Q: What does r²SCAN+rVV10 give for the (110) surface of ScTiRu2 in Fm-3m, cubic?
A: The work function Φ is 4.29 eV.

Task: estimate the DFT (r2SCAN) result for MgCl2 in I-42d, tetragonal.
Answer: crystallographic density D_x 1.83 g/cc, decomposition energy (negative if stable) 106 meV/atom and atomization energy per atom 3.49 eV per atom
As measured, MgCl2 (R-3m) has a density of 2.316 g/cm³ (293 K) and a cohesive energy of 245.69 kcal/mol (single crystal, 0 K).

Q: What does our DFT code (PBEsol) give for Si: the Si(001) surface with 1 O, 1 Si and 1 H added, structure fd04fc?
A: The energy relative to the starting structure is -0.10 eV.

Task: estimate the Quantum ESPRESSO (PBE, equivalent core) result for the +0.5% strained H-Si-NH-Si-Br dimer structure.
Answer: Si 2p core-level shift of the left atom 0.69 eV and right-atom Si 2p BE shift 1.26 eV